DFT results

- gas-phase EI fragmentation SiF2 + e⁻ → [SiF]⁺ + F + 2e⁻: PBE0-D3(BJ)//ωB97X-D3(BJ) (remark: not checked against measurements) thermodynamic energy threshold E_thr at 0 K 13.92 eV
- IrSi in Pnma, (101) surface, outer planes as cut: Ir2/Ir2/Si/Si at depths of 0.0/1.7/1.9/2.5 Å, axes: 5.6 × 3.3 × 6.3 Å: optB88-vdW//rev-vdW-DF2 (remark: not checked against measurements) γ_surf (at mid-range chemical potentials) 3.98 J/m^2
- AlEt3 adsorbed on bare NiAl(110), adsorbed without dissociation, 1.08/nm²: r²SCAN+rVV10 total Bader charge summed over the adsorbate atoms, net of nuclear charge -0.18 e, Δφ upon adsorption -0.35 eV
- β-silicon nitride, Y-on-Si substitution, charge 0, spin 1/2, about Cs symmetry, nucleus: Si with 4 N at 1.65 to 1.78 Å, 3.72 Å from the atom with the most spin, mean of 2 alike: HSE06 (remark: the isotropic part lacks core polarization) ²⁹Si isotropic hyperfine coupling constant 3.61 MHz, axial component b of the ²⁹Si hyperfine tensor (A∥ = a + 2b) -0.19 MHz
- Si(100)-(2×1)-H with singly H-terminated dimer atoms, reaction Si-H* + AlMe2(OiPr) → Si-AlMe(OiPr)* + CH4 (ligand exchange on a hydrogen-ended surface), 1.18 nm² surface cell: ωB97M-V//r²SCAN+rVV10 (remark: not checked against measurements) reactant adsorption energy (negative if bound) -0.63 eV, energy of reaction between isolated reactants and isolated products -0.76 eV, reaction energy to the adsorbed product state, referenced to the separated reactants, before desorption -1.00 eV, energy required to desorb the gaseous product 0.24 eV
- dissociation step *CH3CO → *CH3 + *CO on the (0001) facet of Ru: harmonic transition-state theory on r²SCAN+rVV10//rev-vdW-DF2 (remark: the same calculation in rev-vdW-DF2 missed its lab check on barriers) base-10 logarithm of the forward reaction rate constant in s⁻¹ at 200 °C 4.1, base-10 logarithm of the forward reaction rate constant in s⁻¹ at 300 °C 5.5, base-10 logarithm of the forward reaction rate constant in s⁻¹ at 400 °C 6.6, log10 of the reverse rate constant in s⁻¹ at 300 °C, per site at unit coverages -2.5
- dissociation of adsorbed PH into adsorbed H and P on the Ni-terminated δ-Ni2Si(100) surface (lattice parameters b < a < c): rev-vdW-DF2 P-H separation at the saddle point for the dissociating bond 1.93 Å, absolute value of the transition-state imaginary frequency, frozen slab 329 cm⁻¹, transition-state net Bader charge of the adsorbate -0.40 e, ΔZPE‡ (forward) -0.08 eV
- disilicon dinitride oxide in Cmc21, no. 36, defect pair of a H interstitial and an O-on-N antisite, charge -1, spin 1/2, about C1 symmetry, nucleus: Si with 1 O at 1.76 Å, 3 N at 1.77 to 1.82 Å and 1 Si at 2.48 Å, with the most spin: HSE06 (remark: this charge is never the stable one; the isotropic part lacks core polarization) weakest principal silicon-29 hyperfine coupling -431 MHz, ²⁹Si A-tensor principal component of second-largest magnitude -438 MHz, largest-magnitude principal component of A(²⁹Si) -520 MHz
- a-InGaZnO4 (cooling rate 3 K/ps), O atom (neighbours Ga at 1.87 Å (which has 4 O), Zn at 1.99 Å (4 O), In at 2.04 Å (5 O)), pristine, quenched model 2: LAK ΔSCF on r²SCAN geometries (remark: not checked against measurements; a learned potential made the glass) O 1s chemical shift in binding energy, referenced to the average of all O sites in the defect-free film 0.18 eV
- the reaction CNC(CH3)NC* + O* → CNC(CH2)NC* + OH* on Co(0001): RPBE//rev-vdW-DF2 reaction barrier referenced to the separately adsorbed reactants 1.77 eV
- zinc-blende indium phosphide, defect pair of a missing P atom and a missing In atom, charge +1, spin 1/2, about Cs symmetry, nucleus: P with 3 In at 2.55 to 2.56 Å, with the most spin: r²SCAN on HSE06 geometries spin density integrated over the atom's Voronoi cell 0.689 electrons
- bare Mo(110) following fluorine adsorption, 14.3 × 10¹⁴ cm⁻² F added, reaction F(g) → F(surface), 0.84 nm² surface cell: r²SCAN+rVV10 (remark: this method missed its lab check) coverage-averaged reaction energy, 0 → this coverage -5.14 eV
- the aqueous cleavage of the Ti-O bond of Ti(OH)3-OTi(OH)3 (a cluster model of TiO2) by H3PO4, 3 further explicit waters, etchant at 1 mol/L, a path on which the metal first binds the new group: ωB97M-V/SMD//B3LYP-D4 (remark: this method missed its lab check; includes the metal's uptake of water; the metal may hold too few waters; forms with a further bridge, which can be much lower, were left out) electronic energy of the third intermediate relative to the separated reactants (with the bond whole and a new group other than water on the metal) -98.2 kJ/mol, ΔE_el(separated reactants → TS4, Ti–O scission) -66.5 kJ mol⁻¹, electronic energy of the product complex relative to the isolated reactants -60.9 kJ mol⁻¹
- h-boron nitride, defect pair of a missing N atom and a missing B atom, at the measured lattice, charge -1, spin 1/2, about C2v symmetry, nucleus: N with 2 B at 1.39 to 1.40 Å, with the most spin, mean of 2 alike: r²SCAN on HSE06 geometries (remark: in a test radical the isotropic part was over 25% off the all-electron value) a_iso(¹⁴N) 115 MHz, b(¹⁴N) in A∥ = a + 2b 22.2 MHz
- alpha-aluminium fluoride in R-3c, no. 167, C-on-Al substitution: r²SCAN with HSE06 band edges (remark: this method missed its lab check) highest stable charge state 1 e, lowest stable charge state -3 e
- amorphous HfO2 surface model (OH coverage = 6.7 nm⁻²), band of the bend of OH bonded to two Hf (the 4th highest in wavenumber of 5 such; 2 modes per cell), cell area 1.2 nm²: PBEsol (remark: such values missed their lab check in r2SCAN+rVV10; one small patch, and a learned potential made the glass) intensity-weighted band centre (harmonic) 716 cm⁻¹
- amorphous oxide with a metal composition of In:Ga:Zn = 2:3:1, In atom (neighbours O at 2.07, 2.10, 2.17, 2.19 and 2.44 Å; nearest metal Ga at 3.13 Å; 2.13 Å from the defect) at an O vacancy (charge +1; the missing O was bonded to 1 In and 2 Ga; nearest metals Ga at 1.8 Å, In at 2.1 Å, Ga at 2.6 Å, Ga at 3.4 Å and Ga at 3.7 Å): HSE06 on r²SCAN geometries (remark: a learned potential made the glass; this form is never the stable one in HSE06) integrated s spin density within the atom's PAW sphere 0.060 electrons, p-projected spin density integrated over the atomic PAW sphere 0.038 electrons, n_d↑ − n_d↓ in the atom's PAW sphere 0.009 electrons
- the gas-phase ligand exchange Pt(CH3)3Cp + BH3 → PtH(CH3)2Cp + BH2CH3: ωB97M-V//ωB97X-D3(BJ) (remark: not checked against measurements) activation enthalpy ΔH‡ at 298 K for the singlet pathway from isolated reactants 62.1 kJ mol⁻¹
- the gas-phase reaction Fe(dmamp)3 → Fe(dmamp)2 + dmamp, dmamp: 1-dimethylamino-2-methyl-2-propoxo: PBE0-D3(BJ) d(Fe-O) to the leaving ligand in the reactant 1.828 Å, d(Fe-N) to the leaving ligand in the reactant 4.315 Å, summed Wiberg-Mayer bond order to the departing ligand 0.63, k_rel (relaxed force constant) of the bond undergoing dissociation 279 N/m, q_Bader(leaving ligand) in the reactant -0.63 e, non-ZPE-corrected dissociation energy to fragments in their unrelaxed geometries 346 kJ mol⁻¹
- rhodium silicide in P213, no. 198: PBEsol on rescaled r²SCAN geometries bulk DOS at the Fermi level 0.132 states/(eV atom)
- a-InZnO (In:Zn = 2:1), In atom (neighbours O at 2.05, 2.13, 2.18, 2.19 and 2.19 Å; nearest metal In at 3.03 Å; 2.13 Å from the defect) at an O vacancy (charge +1; the missing O was bonded to 3 In; nearest metals In at 2.0 Å, In at 2.1 Å, In at 2.9 Å, In at 3.2 Å and In at 3.7 Å): HSE06 on r²SCAN geometries (remark: a learned potential made the glass; it may ionize in a larger cell; this form is never the stable one in HSE06) integrated s spin density within the atom's PAW sphere 0.014 electrons, p-projected spin density integrated over the atomic PAW sphere 0.005 electrons, n_d↑ − n_d↓ in the atom's PAW sphere 0.002 electrons
- 4H-silicon carbide in P63mc, no. 186, Mo-on-Si substitution, 4H polytype, quasicubic silicon site, +2 charge state, defect density 1 × 10²⁰ cm⁻³, without phonon-electron scattering: HSE06 (partly with r²SCAN force constants) + T-matrix and Boltzmann transport (remark: the same calculation in r2SCAN missed its lab check on dopants that give free carriers; the defect's scattering is probably a little low; from a small supercell, whose images affect the defect strongly) mean phonon relaxation rate due to defect scattering at 2 THz 0.78 ns⁻¹, mean phonon relaxation rate due to defect scattering at 3 THz 5.8 ns⁻¹, mean phonon relaxation rate due to defect scattering at 4 THz 49 ns⁻¹, mean phonon relaxation rate due to defect scattering at 6 THz 300 ns⁻¹, mean phonon relaxation rate due to defect scattering at 8 THz 110 ns⁻¹, mean phonon relaxation rate due to defect scattering at 12 THz 91 ns⁻¹
- α-cristobalite SiO2(101) with 4.9 single silanols per nm², C atom (in C4H13N2Sn; bonded to 3 H and N; one of 4 alike) of the adsorbed product of the step O-Sn(NMe2)3* → O-SnH(NMe2)2* + MeN=CH2 (earlier: Sn(NMe2)4 binds at O-H and loses NMe2 as HNMe2), coverage 0.61 per nm²: r²SCAN ΔSCF on r²SCAN+rVV10 geometries (remark: not checked against measurements; the product may have lower forms) shift in C 1s binding energy from that of C bonded to 3 H and N in tetrakis(dimethylamido)tin(IV) vapour 0.65 eV, initial-state shift ΔE_init(C 1s) relative to C bonded to 3 H and N in a free Sn(NMe2)4 molecule 1.18 eV, final-state (screening) part of the C 1s shift (relative to C bonded to 3 H and N in gaseous Sn(NMe2)4) -0.53 eV
- bare Ir(111) surface, O atom (bonded to C, and to Ir of the surface) of intact adsorbed CoCp(CO)2, surface coverage 0.98 nm⁻²: r²SCAN ΔSCF on r²SCAN+rVV10 geometries (remark: its lab check passed, but had no case like this; partly dissociated, with a bond stretched by over 18%; at best metastable, as a reacted form is lower) O 1s binding energy (referenced to the Fermi level, calibrated to one measured line) 530.40 eV